Simulation summary

- FrCsKLaI6 (space group #216): PET-MAD-S 1.6+D3(BJ) (machine-learned potential) (remark: doubtful: the cell and its end members may not have kept one structure) ΔH_mix relative to Fr2KLaI6 (Fm-3m) and Cs2KLaI6 (Fm-3m) 0.442 meV per atom